Calculated properties

Crystal & Space group & Method & Enthalpy of mixing ΔH_mix from the C2/c end members MgGe2O5 and ZnGe2O5 [meV per atom] \\
\hline
monoclinic MgZnGe4O10 & C2, No. 5 & DFT (r2SCAN) & 0.209 \\